| compound | case | theory | result |
|---|---|---|---|
| TS1 for Si-Sn hydrolysis of SiH₂(OH)-SnH₃ (SiGeSn cluster model) in water | 3 further explicit waters, in pure water, direct path with no adduct; at this point: Si-O forms, Si-Sn breaks and H transfer | ωB97M-V/SMD//B3LYP-D4 | WBI of the Si–Sn bond to the leaving group 0.13; q_IAO(central Si) 1.34 e; leaving-tin IAO charge -0.20 e; Si-O Wiberg bond order (forming bond) 0.63 |
| TS3 for Si–Sn cleavage by HF in the SiGeSn cluster model SiH₂(OH)-SnH₃ in aqueous solution | 3 further explicit waters, etchant at 1 mol/L, associative path; at this point: Si-Sn breaks and H transfer | ωB97M-V/SMD//B3LYP-D4 | WBI of the Si–Sn bond to the leaving group 0.67; q_IAO(central Si) 1.14 e; leaving-tin IAO charge 0.14 e |